| Compound | Symmetry | Case | Functional | Result |
|---|---|---|---|---|
| Ge$_7$S$_2$Te$_5$ | Cm, #8 | Se substituting for Te (SeTe) (site 3 of 5), 1 in 15 | DFT (r2SCAN) | unit-cell parameter a 7.762 Å; lattice constant b 4.067 Å; lattice parameter c 23.41 Å; average distance from the dopant site to its 6 nearest neighbors 2.997 Å; ΔV/V (per-atom volumes) -0.603 % |
| NiHfSi$_2$ | P4/nmm, #129 | (100) face, 3.7 Å film | DFT-PBEsol | E$_{vac}$ − E$_F$ 4.51 eV |